| compound | symmetry | system | theory | remark | softest optical mode frequency at q = 0 (negative if unstable) [cm^-1] |
|---|---|---|---|---|---|
| RbK2Mn2F7 | I4/mmm | (001)-plane biaxial strain: +1% | r2SCAN | not the ground state | 60.81 |